First-principles data

formula	system	method	remark	nuclear quadrupole coupling constant of lithium-7 [MHz]
monoclinic Ga2O3	Li-Li pair (Li_Ga–Li_i), charge 0, spin 1/2, on the Ga site with 4 O at a mean 1.84 Å, about C1 symmetry, nucleus: Li with 3 O at 1.79 to 1.95 Å, 1 Li at 2.24 Å and 1 Ga at 2.49 Å, part of the defect, 3.14 Å from the atom with the most spin	DD-PBE0 on HSE06 geometries	a lower, rearranged state exists; the sign means little, as η is near 1	0.34